Calculated properties

Task: estimate the r2SCAN+rVV10 result for the band of the bend of OH bonded to Si (mixed with the Si-O stretch of OH bonded to Si; the higher in wavenumber of 2 such; one mode per cell) at the reacting site before the step O-HfCl3* + iPrOH → O-HfCl2(OiPr)* + HCl (earlier: HfCl4 binds at O-H and loses Cl as HCl) on low-cristobalite SiO₂(101) (single-silanol coverage: 4.9 nm⁻²) (1.6 nm² cell) (remark: not checked against measurements).
Answer: infrared intensity per cell for polarization perpendicular to the surface 59 km/mol